{"compound": "hexagonal Ru", "space_group": "P6₃/mmc", "system": "(0001) cleavage through a layer of substitutional Fe on Ru sites, 3.95 Fe per nm² or 1 per 4 primitive cells of the plane, neutral cell, cut between atomic planes 2.13 Å apart", "method": "r2SCAN", "remark": "this method missed its lab check", "change in relaxed cleavage energy per iron atom (energy of segregation from the crystal to the cleaved surface, negative means embrittlement) [eV]": -0.46, "relative change in relaxed work of separation with respect to the pure crystal [%]": -5.1}